{"compound": "W (110), bare", "system": "reaction Mo(cht)(CO)3 → C10H7MoO3* + H* (by C-H scission; Mo(cht)(CO)3 = tricarbonyl(cycloheptatriene)molybdenum) at a full inhibitor layer of trimethoxy(propyl)silane (bound by Si(nPr)(OMe)3 → SiC5H13O2* + CH2O* + ½ H2; 2.0 per nm²), less one molecule per cell,, simulation cell cross-section 1.48 nm²", "method": "rev-vdW-DF2//r²SCAN+rVV10", "remark": "not checked against measurements; the reference layer relaxed to a lower form", "transition-state energy relative to the separated reactants [eV]": -3.66, "activation barrier from the adsorbed state [eV]": 1.29, "change in transition-state energy on inhibition, inhibited minus uninhibited, most favourable site on each surface [eV]": 1.59, "reaction energy to the adsorbed products, relative to the separated reactants [eV]": -4.47}
{"compound": "methylated amorphous SiO2 with 2.8 Si-CH3/nm² and 1.4 OH/nm² (model of SiOCH)", "system": "reaction Ru(dmbd)(CO)3 → Ru(dmbd)(CO)2* + CO (Ru(dmbd)(CO)3 = tricarbonyl(2,3-dimethylbutadiene)ruthenium) at a full inhibitor layer of bis(dimethylamino)dimethylsilane (bound by SiMe2(NMe2)2 + H* → SiC4H12N* + C2H7N; 0.7 per nm²), simulation cell cross-section 1.45 nm²", "method": "optB88-vdW//r²SCAN+rVV10", "remark": "not checked against measurements; from a constrained structure, not a true saddle; one patch of a glass that a learned potential made; the constraint may raise the top; the slab may have a lower form; the true top may be higher", "transition-state energy relative to the separated reactants [eV]": 2.04, "activation barrier from the adsorbed state [eV]": 2.87, "change in transition-state energy on inhibition, inhibited minus uninhibited, most favourable site on each surface [eV]": 1.35}
{"compound": "a-Si3N4 slab terminated by NH2 (4.3 nm⁻²) and NH (4.3 nm⁻²)", "system": "reaction N-H* + SiH(NMe2)3 → N-Si(NMe2)3* + H2 (SiH(NMe2)3 = tris(dimethylamino)silane), simulation cell cross-section 1.16 nm²", "method": "r²SCAN+rVV10", "remark": "this method missed its lab check on barriers; its edge-sharing tetrahedra may be unusually reactive; one patch of a glass that a learned potential made; the slab has a lower form", "transition-state energy relative to the separated reactants [eV]": 1.04}
{"compound": "a-Al2O3 with a surface OH coverage of 7.2 per nm²", "system": "reaction OH* + PhPO3H2 → C6H6O3P* + H2O (PhPO3H2 = phenylphosphonic acid), simulation cell cross-section 1.11 nm²", "method": "HSE06-D3(BJ)//r²SCAN+rVV10", "remark": "r2SCAN+rVV10 missed its lab check on barriers; one patch of a glass that a learned potential made; the slab has a lower form", "transition-state energy relative to the separated reactants [eV]": -2.07}
{"compound": "Ru (0001), bare", "system": "reaction OctSH → C8H17S* + H* (by C-H scission; OctSH = 1-octanethiol), simulation cell cross-section 1.57 nm²", "method": "optB88-vdW//r²SCAN+rVV10", "remark": "r2SCAN+rVV10 missed its lab check on barriers", "transition-state energy relative to the separated reactants [eV]": -1.43}
{"compound": "amorphous HfO2 with 6.7 OH per nm²", "system": "reaction O-H* + HfCp(NMe2)3 → O-Hf(C5H5)(NMe2)2* + HNMe2 (HfCp(NMe2)3 = (cyclopentadienyl)tris(dimethylamido)hafnium) at a full inhibitor layer of butyl(dimethylamino)dimethylsilane (bound by SiMe2(nBu)(NMe2) + H* → SiC6H15* + C2H7N; 2.5 per nm²), 1.19 nm² cell", "method": "ωB97M-V//r²SCAN+rVV10", "remark": "not checked against measurements; from a constrained structure, not a true saddle; one patch of a glass that a learned potential made", "transition-state energy relative to the separated reactants [eV]": 5.46, "activation barrier from the adsorbed state [eV]": 6.34, "change in transition-state energy on inhibition, inhibited minus uninhibited, most favourable site on each surface [eV]": 7.27}
{"compound": "bare (100) face of TiN", "system": "reaction [C4H9S]* + MoCl5 → Cl* + [C4H9S]MoCl4* at a full inhibitor layer of butanethiol (bound by BuSH → C4H9S* + ½ H2; 5.6 per nm²), simulation cell cross-section 1.78 nm²", "method": "optB88-vdW//r²SCAN+rVV10", "remark": "not checked against measurements; from a constrained structure, not a true saddle; the reference layer relaxed to a lower form; the top may be a constrained point on the way into the layer", "transition-state energy relative to the separated reactants [eV]": 1.14}